Computed values

Al(CH3)2Cl* → Al(CH3)Cl* + CH3* step on a mixed Al/Co-terminated CoAl(110) slab carrying 6.6 co-adsorbed Cl per nm², 0.91 nm² cell
functional: harmonic transition-state theory on r2SCAN+rVV10//rev-vdW-DF2
remark: the same calculation in rev-vdW-DF2 missed its lab check on clean surfaces' barriers; the energy of spin polarization is rev-vdW-DF2's; the program warned about an electronic state; the layer rearranges into a higher form than its reference, and a lower one may exist; any barrier to entering the layer is left out; the slab's lower magnetic state isn't used; may be too fast, as any rise to the separated fragments isn't counted
log10 of the reactive uptake coefficient at 300 °C, excluding site blocking by the layer: -5.8

reaction Ru(hfac)2(CO)2* → Ru(hfac)(CO)2* + hfac* on Ru(0001) precovered with 3.8 NH per nm², 1.59 nm² cell, hfac: hexafluoroacetylacetonate
functional: harmonic transition-state theory on optB88-vdW//rev-vdW-DF2
remark: the same calculation in rev-vdW-DF2 missed its lab check on clean surfaces' barriers; any barrier to entering the layer is left out; DFT didn't follow the whole path; may be too fast, as any rise to the separated fragments isn't counted
log10 of the reactive uptake coefficient at 300 °C, excluding site blocking by the layer: 0.0

decomposition of SiH3Cl* to SiH3* + Cl* over silicon-terminated Mo3Si(110) with preadsorbed iodine (5.9 atoms/nm²), 1.35 nm² cell
functional: harmonic transition-state theory on RPBE//rev-vdW-DF2
log10 of the reactive uptake coefficient at 300 °C, excluding site blocking by the layer: -25.8

reaction Si3H8* → SiH3SiH2* + SiH3* on Ru/Si-terminated CsCl-type RuSi(110) precovered with 3.1 PF3 per nm², 0.97 nm² cell
functional: harmonic transition-state theory on RPBE//rev-vdW-DF2
remark: the saddle has no imaginary mode on a rigid slab; the barrier may be too low, as DFT didn't follow the whole path
log10 of the reactive uptake coefficient at 300 °C, excluding site blocking by the layer: -13.7

Si2Cl6(a) → SiCl2SiCl3(a) + Cl(a) on Si-terminated t-MoSi2(112) predosed to a coverage of 4.8 Br atoms/nm², 1.24 nm² cell
functional: harmonic transition-state theory on RPBE//rev-vdW-DF2
remark: the surface itself rearranges; the layer rearranges into a higher form than its reference, and a lower one may exist; the saddle is mainly another motion than the bond's breaking; may be too fast, as any rise to the separated fragments isn't counted
log10 of the reactive uptake coefficient at 300 °C, excluding site blocking by the layer: -36.7

reaction Mo((CH3)3CN)2Cl2* → Mo((CH3)3CN)2Cl* + Cl* on Mo(110) precovered with 6.8 Cl per nm², 1.75 nm² cell
functional: harmonic transition-state theory on RPBE//rev-vdW-DF2
remark: an earlier saddle may be higher; may be too fast, as any rise to the separated fragments isn't counted
log10 of the reactive uptake coefficient at 300 °C, excluding site blocking by the layer: -26.7

(CH3)2NNH2(a) → N(CH3)2(a) + NH2(a) on Rh(111) precovered with 3.0 × 10¹⁴ PF3/cm², 1.01 nm² cell
functional: harmonic transition-state theory on RPBE//rev-vdW-DF2
remark: the layer rearranges into a higher form than its reference, and a lower one may exist; any barrier to entering the layer is left out; may be too fast, as any rise to the separated fragments isn't counted
log10 of the reactive uptake coefficient at 300 °C, excluding site blocking by the layer: -7.6

the reaction TiI4* → TiI3* + I* on Al-terminated Al3Ti(110) precovered with 17.1 H per nm², 1.4 nm² cell
functional: harmonic transition-state theory on r2SCAN+rVV10//rev-vdW-DF2
remark: the same calculation in rev-vdW-DF2 missed its lab check on clean surfaces' barriers; the search may have missed a lower arrangement of the layer; may be too fast, as any rise to the separated fragments isn't counted
log10 of the reactive uptake coefficient at 300 °C, excluding site blocking by the layer: 0.0

reaction HF* → F* + H* on Si-terminated IrSi(011) (axes b < a < c) precovered with 10.2 F per nm², 1.57 nm² cell
functional: harmonic transition-state theory on r2SCAN+rVV10//rev-vdW-DF2
remark: the same calculation in rev-vdW-DF2 missed its lab check on clean surfaces' barriers; the layer has a lower arrangement that the search missed; the surface itself rearranges; counts from the reactant's rearranged layer; the search may have missed a lower arrangement of the layer; may include a further rebuilding of the surface
log10 of the reactive uptake coefficient at 300 °C, excluding site blocking by the layer: -5.2

reaction Pt(CH3)3(Cp)* → Pt(CH3)2(Cp)* + CH3* on Si-terminated PtSi(011) (axes b < a < c) precovered with 17.7 Pt per nm², 1.58 nm² cell
functional: harmonic transition-state theory on r2SCAN+rVV10//rev-vdW-DF2
remark: the same calculation in rev-vdW-DF2 missed its lab check on clean surfaces' barriers; the barrier may be far too high, as the path may not begin at the reactant's lowest pose; may be too fast, as any rise to the separated fragments isn't counted
log10 of the reactive uptake coefficient per gas-surface collision at T = 300 °C: 0.0

reaction Ir(EtCp)(CO)2* → Ir(EtCp)(CO)* + CO* on Ir(111) precovered with 5.6 CO per nm², 1.61 nm² cell
functional: harmonic transition-state theory on optB88-vdW//rev-vdW-DF2
remark: the same calculation in rev-vdW-DF2 missed its lab check on clean surfaces' barriers; any barrier to entering the layer is left out; may be too fast, as any rise to the separated fragments isn't counted
log10 of the reactive uptake coefficient at 300 °C, excluding site blocking by the layer: 0.0

SiH3Cl(ads) → SiH3(ads) + Cl(ads) on Si-terminated RhSi(011), MnP structure with axes b < a < c, at an F precoverage of 10.1 nm⁻², 1.58 nm² cell
functional: harmonic transition-state theory on r2SCAN+rVV10//rev-vdW-DF2
remark: the same calculation in rev-vdW-DF2 missed its lab check on clean surfaces' barriers; the layer has a lower arrangement that the search missed; the barrier may be too high, as the path starts above the reactants' lowest state; the surface itself rearranges; counts from the reactant's rearranged layer; the top may be too high, as its layer is in a higher form than the reactant's; may include a further rebuilding of the surface; a lower path, on which other bonds change too, may exist; DFT didn't follow the whole path
log10 of the reactive uptake coefficient at 300 °C, excluding site blocking by the layer: -28.1